First-principles data

Within r²SCAN+U, Cr(OH)F (P212121) is found to have a number of electrons in occupied 2p states per F atom of 5.7 and a mean energy of the filled fluorine 2p states measured from the valence band edge of -6.09 eV.
Within r2SCAN, monoclinic Ca₂P₂Rh₃ (C2/m) is found to have a number of electrons in occupied 4d states per Rh atom of 8.5, a DOS-weighted average of E − EF over occupied Rh 4d states of -2.66 eV, a number of electrons in occupied 3p states per P atom of 3.8 and a DOS-weighted average of E − EF over occupied P 3p states of -4.53 eV.
monoclinic CSSc₄ (C2/m) was studied in r2SCAN, where its number of electrons in occupied 3d states per Sc atom equals 1.8, its DOS-weighted average of E − EF over occupied Sc 3d states equals -1.92 eV, its number of electrons in occupied 2p states per C atom equals 3.5, its DOS-weighted average of E − EF over occupied C 2p states equals -2.55 eV, its number of electrons in occupied 3p states per S atom equals 4.7 and its DOS-weighted average of E − EF over occupied S 3p states equals -5.29 eV.
Tl2CuCoF6 (I4/mmm) was studied in r²SCAN+U, where its number of electrons in occupied 3d states per Co atom equals 7.1, its mean energy of the filled cobalt 3d states measured from the valence band edge equals -2.91 eV, its number of electrons in occupied 2p states per F atom equals 5.7 and its mean energy of the filled fluorine 2p states measured from the valence band edge equals -4.18 eV.
Within r2SCAN, orthorhombic Ag₆Au₅Sb (Immm) is found to have a number of electrons in occupied 5p states per Sb atom of 3.7 and a DOS-weighted average of E − EF over occupied Sb 5p states of -3.88 eV.
LiPb2InI6 (R3) was studied in r²SCAN+rVV10, where its number of electrons in occupied 5p states per I atom equals 5.3 and its mean energy of the filled iodine 5p states measured from the valence band edge equals -2.20 eV.
Within r²SCAN+rVV10, monoclinic C₁₂H₁₉NO₄ (P2₁) is found to have a number of electrons in occupied 2p states per C atom of 2.8, a mean energy of the filled carbon 2p states measured from the valence band edge of -4.45 eV, a number of electrons in occupied 1s states per H atom of 0.6, a mean energy of the filled hydrogen 1s states measured from the valence band edge of -5.21 eV, a number of electrons in occupied 2p states per O atom of 4.7 and a mean energy of the filled oxygen 2p states measured from the valence band edge of -2.89 eV.
rhombohedral AsO₈S₂Tl (R3̄) was studied in r2SCAN, where its number of electrons in occupied 4p states per As atom equals 1.4, its mean energy of the filled arsenic 4p states measured from the valence band edge equals -6.64 eV, its number of electrons in occupied 3p states per S atom equals 1.2, its mean energy of the filled sulfur 3p states measured from the valence band edge equals -6.80 eV, its number of electrons in occupied 2p states per O atom equals 4.8 and its mean energy of the filled oxygen 2p states measured from the valence band edge equals -3.64 eV.
Within r2SCAN, tetragonal CuGa₄Ir₃La₂ (P4̄m2) is found to have a number of electrons in occupied 3d states per Cu atom of 9.7, a DOS-weighted average of E − EF over occupied Cu 3d states of -3.34 eV, a number of electrons in occupied 4s states per Ga atom of 1.2, a DOS-weighted average of E − EF over occupied Ga 4s states of -6.98 eV, a number of electrons in occupied 4p states per Ga atom of 2.1 and a DOS-weighted average of E − EF over occupied Ga 4p states of -3.26 eV.
Within r2SCAN, KCaH3 (Pnma) is found to have a number of electrons in occupied 3p states per K atom of 6.0, a mean energy of the filled potassium 3p states measured from the valence band edge of -12.41 eV, a number of electrons in occupied 1s states per H atom of 1.6 and a mean energy of the filled hydrogen 1s states measured from the valence band edge of -0.36 eV.
Li4Sr3P4 (Immm) was studied in r2SCAN, where its number of electrons in occupied 3p states per P atom equals 4.7 and its mean energy of the filled phosphorus 3p states measured from the valence band edge equals -2.04 eV.
Within r2SCAN, Zr3Rh2IrGa3 (P-62m) is found to have a number of electrons in occupied 4d states per Zr atom of 2.9, a DOS-weighted average of E − EF over occupied Zr 4d states of -2.54 eV, a number of electrons in occupied 4d states per Rh atom of 8.3, a DOS-weighted average of E − EF over occupied Rh 4d states of -3.01 eV, a number of electrons in occupied 5d states per Ir atom of 8.0 and a DOS-weighted average of E − EF over occupied Ir 5d states of -3.00 eV.